DFT results

crystal & symmetry & system & theory & result \\
\hline
monoclinic Pt$_{4}$S$_{3}$Se$_{4}$Te & Cm & - & LDA & computed band gap 0.00 eV \\
HfZrTiN3 & P3m1 & +3% biaxial strain in the (0001) plane & PBEsol & cell parameter a 3.230 angstrom; c-axis lattice parameter 7.455 angstrom; theoretical density 8.865 g/cc; average nearest-neighbor distance 2.219 angstrom; smallest first-neighbour distance of titanium 2.175 angstrom; longest Ti bond length in the first coordination shell 2.226 angstrom \\